First-principles data

| Crystal | Space group | Functional | net magnetization [Bohr magnetons per atom] |
|---|---|---|---|
| NaMg5As | P4/nmm | r2SCAN+rVV10 | 0.00 |
| Ni3O4 | Cmmm | DFT-r2SCAN | 0.00 |